[a mean-field microkinetic model on optB88-vdW//rev-vdW-DF2 (worse than guessing on published processes)] thermal ALD of Ni2Si on Ni-terminated δ-Ni2Si(100) (axes b < a < c) from Ni(tmeda)Cl2, then SiH3N(CH3)2, doses: 10 Pa for 2 s then 100 Pa for 10 s, with 5 s purges, tmeda: tetramethylethylenediamine (remark: this model missed its lab check; growth from the precursor alone may be false; the model has no sink for the precursor's carbon, so any that stays limits growth; some by-products' volatility is assumed; saturation is unsure, as dense layers rebuild the surface; unlimited, CVD-like growth from an endless supply of gas, off the film's composition, with solid C favoured; the amount may depend on the film's assumed reach): net GPC (Ni, 300 °C) = 41 atoms/nm², net GPC (Si, 300 °C) = 83 atoms/nm², net GPC (Ni, 400 °C) = 44 atoms/nm², net GPC (Si, 400 °C) = 87 atoms/nm²
[a mean-field microkinetic model on r²SCAN+rVV10//rev-vdW-DF2 (worse than guessing on published processes)] thermal ALD of NiSi on Ni/Si-terminated NiSi(111) from Ni(PF3)4, then SiH4, doses: 10 Pa for 2 s then 100 Pa for 10 s, with 5 s purges (remark: this model missed its lab check; no growth of NiSi; that may be false, as this functional puts deposition too far uphill): net GPC (Ni, 200 °C) = 0.00 atoms/nm², net GPC (Si, 200 °C) = 0.00 atoms/nm², net GPC (Ni, 300 °C) = 0.00 atoms/nm², net GPC (Si, 300 °C) = 0.00 atoms/nm², net GPC (Ni, 400 °C) = 0.00 atoms/nm², net GPC (Si, 400 °C) = 0.00 atoms/nm²
[a mean-field microkinetic model on r²SCAN+rVV10//rev-vdW-DF2 (worse than guessing on published processes)] thermal ALD of NiSi2 on Si-terminated NiSi2(111) from NiCp2, then Si2Cl6, then H2, doses: 10 Pa for 2 s then 100 Pa for 10 s then 100 Pa for 10 s, with 5 s purges (remark: this model missed its lab check; growth from the precursor alone may be false; the model has no sink for the precursor's carbon, so any that stays limits growth; saturation is unsure, as dense layers rebuild the surface; no growth of NiSi2, with solid SiC favoured; that may be false, as this functional puts deposition too far uphill; not yet steady): net GPC (Ni, 200 °C) = 0.027 atoms/nm², net GPC (Si, 200 °C) = 0.00 atoms/nm²